Simulation summary

## Cu2Al2SeSTe2 [C2], +1.5% uniaxial strain along [010]
DFT-PBEsol results
remark: doubtful
one-third of the trace of the high-frequency dielectric tensor: 9.184
long-wavelength index of refraction (isotropic average): 3.030

## rhombohedral Ca3 S4 Sb2 Te2 [R-3m]
BEEF-vdW results
cell volume per atom: 27.6 A^3/atom

## trigonal Ba1 F6 Mn1 Zn1 [P312]
hybrid DFT (HSE06) results
computed E_g: 4.71 eV

## tetragonal Ca1 Cs2 I4 [I4/mmm], +1.6% (001) biaxial strain
DFT-PBEsol results
one-third of the trace of the high-frequency dielectric tensor: 3.193
long-wavelength index of refraction (isotropic average): 1.787
Δn (n_e − n_o): -0.006

## monoclinic Ba1 C2 N2 S2 [C2/c]
WC results
remark: doubtful: it includes the strain energy of another functional's geometry
ΔE_f: -0.46 eV per atom

## orthorhombic B3 Ga1 N2 P2 [Imm2]
rev-vdW-DF2 results
cell volume per atom: 13.7 A^3/atom

## Ga5P4Sb [Imm2], +1% biaxial strain in the (100) plane
DFT-PBEsol results
computed E_g (direct): 0.511 eV

## monoclinic Ag2 Hg1 S1 Te3 Zr1 [Cm]
DFT (r2SCAN) results
cell volume per atom: 31.4 A^3/atom

## monoclinic Al3 As2 Ga1 P1 Sb1 [Pm], +0.5% (001) biaxial strain
hybrid DFT (HSE06) results
remark: without LO-TO splitting
top zone-centre optical mode: 412 cm^-1

## tetragonal Hg2 Se1 Te3 Zn2 [P-4m2]
DFT-PBEsol results
remark: without LO-TO splitting
top zone-centre optical mode: 187 cm^-1

## monoclinic La1 Nb1 S4 [C2/c]
hybrid DFT (HSE06) results
ΔE_f: -1.53 eV per atom

## MgPdO3 [P6322]
SevenNet-l3i5 (machine-learned potential) results
cell volume per atom: 11.6 A^3/atom

## tetragonal Li1 Pt2 Y1 [I4/mmm]
BEEF-vdW results
computed E_g: 0.00 eV

## rhombohedral Al3 In1 P1 Sb3 [R3m]
DFT (LDA) results
remark: without LO-TO splitting
top zone-centre optical mode: 364 cm^-1

## rhombohedral Ba1 Ca2 O3 S3 Zn3 [R3]
MACE-MPA-0 (machine-learned potential) results
bulk elastic modulus: 61 GPa

## orthorhombic tin monotelluride [Pnma], external pressure of 2 GPa
MS1 results
computed E_g: 0.00 eV
expt.: SnTe (NaCl type, Fm-3m) at ambient pressure: band gap 0.18 eV (at L)